Calculated properties

Within HSE06 hybrid DFT, indium on the platinum site (In$_\text{Pt}$) in fct CoPt (doped with 25% indium) is found to have a density of states within about 0.4 eV of the Fermi level of 0.330 states/eV per atom, a spin polarisation near the Fermi level of -39.24 %, a net spin moment of the cell of 9.196 μB and a largest spin moment on one atom of 2.319 μB. Within DFT (PBEsol), FeCo$_3$ (100) (No. 139) (thickness t = 3.5 Å) is found to have a work function of 4.68 eV. The (11-20) surface of CoRhF6 (R-3) (12.4 Å film) was studied in HISS, where its calculated band gap equals 2.19 eV. Neutral niobium on the palladium site (Nb$_\text{Pd}$) in NbFe$_4$Pd (No. 216) (24-atom supercell) was studied in r2SCAN meta-GGA, where its mean outward shift of the defect site's first shell of neighbours equals 0.006 Å and its largest shift of a host atom equals 0.058 Å. Within HSE06 hybrid DFT, the (010) surface of NbVC (C2/m) (4.5 Å film) is found to have a work function of 3.46 eV. Boron on the carbon site (B$_\text{C}$) (next to 6 W) in NbW$_2$C$_3$ (No. 187) (site fraction 1/12) was studied in r2SCAN+D3(BJ), where its substitution energy equals 0.95 eV. Germanium on the zinc site (Ge$_\text{Zn}$) in cubic ZnS (site fraction 1/16) was studied in DFT (PBEsol), where its calculated widest gap near the Fermi level equals 1.269 eV and its calculated gap between filled and empty levels equals 1.269 eV. Experiment gives undoped ZnS (sphalerite, F-43m) a band gap of 3.6 eV. Within HSEsol, Co$_5$Pt$_2$ (001) (No. 12) (thickness t = 11.4 Å) is found to have a calculated band gap of 0.00 eV. Within DFT (PBEsol), LaFeO$_3$ (11-20) (No. 167) (thickness t = 8.2 Å) is found to have a density of states within about 0.2 eV of the Fermi level of 0.452 states/eV per atom, a spin polarisation near the Fermi level of -72.97 % and a largest spin moment on one atom of 2.880 μB. Within r2SCAN meta-GGA, Co$_2$NiAgAl$_4$ (100) (No. 65) (thickness t = 6.0 Å) is found to have a work function of 3.85 eV. WMo9Ge4Si2 (P1) was studied in r2SCAN+SOC, where its density of states within about 0.4 eV of the Fermi level equals 0.603 states/eV per atom. Within HSE06 hybrid DFT, lead on the phosphorus site (Pb$_\text{P}$) (4-fold site) in MgP$_4$ (No. 2) (site fraction 1/24) (remark: doubtful: a hybrid seldom loses a moment, so this one has probably kept a false state from its start) is found to have a calculated widest gap near the Fermi level of 0.270 eV, a calculated gap between filled and empty levels of 0.000 eV, a net spin moment of the cell of 0.000 μB and a largest spin moment on one atom of 0.000 μB. Within DFT (PBEsol), MgYCu$_2$ (No. 225) (remark: doubtful: the k-mesh, or the interpolation on it, may be too coarse) is found to have a density of states within about 0.4 eV of the Fermi level of 0.676 states/eV per atom. Gallium on the lead site (Ga$_\text{Pb}$) (site 1 of 2) in MgPb$_4$Se$_5$ (No. 12) (site fraction 1/12) was studied in rev-vdW-DF2 (remark: doubtful), where its net spin moment of the cell equals 0.401 μB and its largest spin moment on one atom equals 0.089 μB. Fe$_4$Co$_3$PtNi$_2$ (110) (No. 99) (thickness t = 4.0 Å) was studied in r2SCAN meta-GGA (remark: doubtful), where its net moment equals 2.05 μB/atom. Within DFT (PBEsol), PbSrHfS$_4$ (No. 65) is found to have a volume of 25.0 Å³/atom. A neutral ytterbium-site vacancy (V$_\text{Yb}$) in YbNi$_4$Au (No. 216) (24 atoms per supercell, pure elements as reference) was studied in r2SCAN meta-GGA (remark: doubtful: it includes the strain energy of another functional's geometry), where its defect formation energy equals 4.34 eV. Within r2SCAN+rVV10, C substituting for N (site 5 of 6) in Hf3Zr2TaN6 (P3m1) (1 in 24) is found to have a density of states within about 0.4 eV of the Fermi level of 0.260 states/eV per atom. CaLa$_2$Ir (11-20) (No. 166) (thickness t = 8.3 Å) was studied in optB88-vdW, where its density of states within about 0.2 eV of the Fermi level equals 1.031 states/eV per atom. Ti$_3$Mo$_2$ (0001) (No. 166) (thickness t = 18.3 Å) was studied in DFT (PBEsol), where its density of states within about 0.2 eV of the Fermi level equals 1.262 states/eV per atom. A (100) film of Hf$_5$In$_2$ (thickness ≈ 13 Å, indexed as {211} in the underlying cubic cell, Sc substituted for the outermost Hf) was studied in DFT (PBEsol), where its work function equals 3.35 eV. Within DFT (PBEsol), La$_3$Cu$_4$Zn$_7$ (No. 12) (remark: doubtful: it relaxed to a cell whose proportions differ from the given one's by over 8%) is found to have a density of states within about 0.4 eV of the Fermi level of 0.553 states/eV per atom. Within r2SCAN meta-GGA, Sr substituting for Ba in BaCu4O4 (P4/nbm) (1 in 4) is found to have a density of states within about 0.4 eV of the Fermi level of 0.567 states/eV per atom, a spin polarisation near the Fermi level of -32.40 %, a net spin moment of the cell of 7.96 μB and a largest spin moment on one atom of 0.383 μB. Within HSE06 hybrid DFT, Cs$_2$NH$_5$ (No. 8) is found to have a calculated band gap of 3.87 eV. RuCoCu$_2$Al$_6$ (11-20) (No. 156) (thickness t = 8.2 Å) was studied in HSE06 hybrid DFT, where its calculated band gap equals 0.00 eV. Within HSE06 hybrid DFT, the (110) surface of CsRb4Br5 (I4/mmm) (3.5 Å film) is found to have a calculated smallest direct gap of 5.120 eV. A neutral strontium self-interstitial (Sr$_\text{i}$) in Sr$_3$Pd$_4$Sb$_4$ (No. 47) (33-atom supercell) was studied in r2SCAN meta-GGA, where its density of states within about 0.4 eV of the Fermi level equals 0.287 states/eV per atom. Within DFT (PBEsol), Sc$_2$Ag$_2$Cr$_3$WO$_{16}$ (No. 115) is found to have an energy of formation of -1.99 eV/atom. TaNbN$_2$ (10-10) (No. 189) (thickness t = 14.6 Å) was studied in HSE06 hybrid DFT, where its density of states within about 0.2 eV of the Fermi level equals 0.225 states/eV per atom. Within HSE06 hybrid DFT, cubic TiAl$_3$ (111) (thickness t = 6.8 Å) is found to have a density of states within about 0.2 eV of the Fermi level of 0.262 states/eV per atom. Cs$_2$AgFeCl$_6$ (110) (No. 225) (thickness t = 7.1 Å) was studied in DFT (PBEsol) (remark: not the ground state), where its surface energy equals 0.19 J/m2. V3MnO8 (C2) was studied in BEEF-vdW (remark: not the ground state), where its density of states within about 0.4 eV of the Fermi level equals 0.363 states/eV per atom, its spin polarisation near the Fermi level equals 22.87 % and its largest spin moment on one atom equals 4.068 μB.